Computed values

* CaFeOTe in P2₁/m, (001) biaxial strain, ε = -1%: DFT-PBEsol largest spin moment on one atom 3.103 μB, energy relative to the unstrained cell 1.830 meV/atom, mean in-plane stress, positive in tension -1.429 GPa